DFT results

- Ni2CrS4 (Imma), (011) surface: r²SCAN E_surf 0.77 J/m^2
- ordered CaSn0.5Ge0.5SiO5 (P-1): r2SCAN+U, scaled to measurement photoluminescence (PL) emission energy of divalent manganese from r2SCAN with a Hubbard U correction 2.06 eV
- Cu2MgSiSe4 (I-4): a fit to the RPA's screening (on r2SCAN's bands) screening wavenumber 1.22 Å⁻¹
- Zr3Al4C6 (R-3m): r²SCAN magnetization M 0.00 μB per atom
- GeTe3 (110) (Pmm2): r2SCAN+rVV10 E_surf 0.33 J/m^2
- half-Heusler NbCoSb: r2SCAN+rVV10 rigidity modulus 60 GPa, Young's modulus E 162 GPa
- Ca3Ni4Ge4 (411) (Immm), spin-restricted: r²SCAN E_surf 0.96 J/m^2
- Er2HfS5 (Pnma): HSE (remark: 4f moments left out) magnetization M 0.00 μB per atom
- ordered Cd0.75Zn0.25Te (I-42m): derived from HSE06, and from the study of doping limits (r2SCAN+rVV10, against HSE06's band edges) energy difference between the n-type and p-type doping limits 2.14 eV
- MgNiMn3O8 (R-3m), ion: O, by: vacancy, directions: 1: a search for hops corrected in HSE06 (with a learned potential, which alone relaxed some or all structures) Em(V_O) along the lowest-barrier path (HSE06) 2.78 eV
- Tl4GeS4 (Cc): HSE calculated VBM–CBM gap 2.44 eV [experimental value: Tl4GeS4 (phase not stated): band gap = 2.1 eV]
- TbFe4Al8 (101) (I4/mmm): r²SCAN E_surf 1.85 J/m^2